DFT results

According to PBEsol ΔSCF on r2SCAN+rVV10 geometries, a surface Ta atom (bonded to 5 N, and to C of the adsorbate; 0.6 Å below the adsorbate-free surface's top heavy atom) beside reacted hexafluorobutadiene (split into C4F2 (on N and Ta) and 4 × F (on Ta)) on TaN(100) (cubic, clean, distorted) (surface concentration Γ = 0.65 nm⁻²) (remark: its lab check passed, but had no case like this; the thin slab distorts; the surface is metastable, as it has a lower form; the slab is probably too thin, so it may be 0.4 eV off; its calibration, in a metal, may not carry over; other products may be lower) has a core-level Ta 4f7/2 binding energy (from the Fermi level, calibrated to one measured line) of 23.75 eV.